HSE06+D3(BJ)//r2SCAN+rVV10 predicts that a single Mo adatom on clean Si(100)-p(2×2) with buckled dimers (adsorption only, no surface reaction) (remark: the same calculation in r2SCAN+rVV10 missed its lab check; the program warned about an electronic state) has a single-atom adsorption strength relative to the gas-phase atom (higher = more strongly bound) of 3.76 eV.